First-principles data

Calculations on an Al atom (in C3H8AlO2; bonded to 2 O, and to 3 O of the surface) of the adsorbed product of the step O-AlMe(OiPr)* + H2O → O-Al(OH)(OiPr)* + CH4 (earlier: AlMe2(OiPr) monomer binds at O-H and loses Me as CH4) on hydroxylated α-Al2O3(0001) (15.3 bridging OH/nm²) (θ = 0.73 nm⁻²) with r²SCAN ΔSCF on r²SCAN+rVV10 geometries (remark: not checked against measurements; the product may have lower forms) yield an initial-state part of the Al 2p3/2 shift (relative to Al bonded to O and 2 C in gaseous AlMe2(OiPr)) of -0.80 eV.